{"formula": "Mg3SbH3", "sg": "Pm-3m", "xc": "LDA", "electron effective mass [m_e]": 0.22}
{"formula": "ordered PbS0.5Se0.5", "sg": "Amm2, no. 38", "xc": "rev-vdW-DF2", "electron effective mass [m_e]": 0.15}
{"formula": "Ga3AlO6", "sg": "Cm", "case": "+1.5% uniaxial strain along [001], other dimensions held", "xc": "GGA-PBEsol", "electron effective mass [m_e]": 0.25}
{"formula": "AlB3As4", "sg": "P-43m, no. 215", "case": "-4.5% biaxial strain in the (001) plane, other dimensions held", "xc": "GGA-PBEsol", "electron effective mass [m_e]": 0.30}
{"formula": "ordered Na0.5Li0.5H", "sg": "P4/mmm, no. 123", "case": "+1% biaxial strain in the (001) plane", "xc": "PBE+D3(BJ)", "electron effective mass [m_e]": 0.46}
{"formula": "B2NP", "sg": "P-4m2, no. 115", "xc": "GGA-PBE", "electron effective mass [m_e]": 0.29}
{"formula": "NaLiTa2O6", "sg": "R32", "xc": "GGA-PBEsol", "remark": "doubtful", "electron effective mass [m_e]": 0.59}
{"formula": "rhombohedral KNbO3", "sg": "R3m", "case": "-0.8% biaxial strain in the (0001) plane", "xc": "GGA-PBE", "electron effective mass [m_e]": 0.84}
{"formula": "BeLiSb", "sg": "P63/mmc, no. 194", "xc": "PBEsol+D3", "electron effective mass [m_e]": 0.31}
{"formula": "Nb2O5", "sg": "P21/m, no. 11", "xc": "optB88-vdW", "remark": "doubtful", "electron effective mass [m_e]": 1.01, "experiment": "Nb2O5 (α): electron mass 4 m_e (oxygen-deficient, n-type, Seebeck effect)"}
{"formula": "Cd6SSe2Te3", "sg": "Cm, no. 8", "xc": "GGA-PBE", "remark": "doubtful: the gap is so narrow that the bands may be inverted", "electron effective mass [m_e]": 0.05}
{"formula": "ordered MgS0.2Se0.4Te0.4", "sg": "Imm2, no. 44", "xc": "r²SCAN", "electron effective mass [m_e]": 0.26}
{"formula": "Zr3SrCa2O9", "sg": "P4/mmm, no. 123", "xc": "GGA-PBE", "electron effective mass [m_e]": 0.52}
{"formula": "rock-salt LiCl", "case": "+1.5% biaxial strain in the (110) plane", "xc": "GGA-PBE", "electron effective mass [m_e]": 0.47}
{"formula": "InGaSSe", "sg": "R3m", "case": "-3% uniaxial strain along [11-20]", "xc": "r²SCAN+rVV10", "electron effective mass [m_e]": 0.16}
{"formula": "CrAgO2", "sg": "C2/m, no. 12", "case": "-3% biaxial strain in the (100) plane", "xc": "GGA-PBEsol", "electron effective mass [m_e]": 0.73}
{"formula": "ordered AlP0.25As0.75", "sg": "Cm, no. 8", "case": "on the lattice of Ga4PAs3", "xc": "r²SCAN", "remark": "doubtful", "electron effective mass [m_e]": 0.36}
{"formula": "Hf2ZrBa3O9", "sg": "Cmmm, no. 65", "xc": "GGA-PBE", "electron effective mass [m_e]": 0.51}
{"formula": "CdSr2TeO6", "sg": "C2/m, no. 12", "xc": "GGA-PBE", "electron effective mass [m_e]": 0.38}
{"formula": "W2Mo2SSe7", "sg": "Pm", "case": "+4.5% biaxial strain in the (001) plane", "xc": "PBE+D3(BJ)", "electron effective mass [m_e]": 0.55}
{"formula": "ordered Sn1.5Si1.5N4", "sg": "Pm, no. 6", "xc": "GGA-PBEsol", "electron effective mass [m_e]": 0.29}
{"formula": "Al6InSb5As2", "sg": "Imm2, no. 44", "xc": "r²SCAN", "electron effective mass [m_e]": 0.17}
{"formula": "ZrAl2SrO6", "sg": "P4/mmm, no. 123", "case": "at 2 GPa", "xc": "r²SCAN", "electron effective mass [m_e]": 0.64}
{"formula": "ordered PbTi0.5Hf0.5O3", "sg": "P4mm, no. 99", "xc": "GGA-PBEsol", "remark": "doubtful", "electron effective mass [m_e]": 0.80}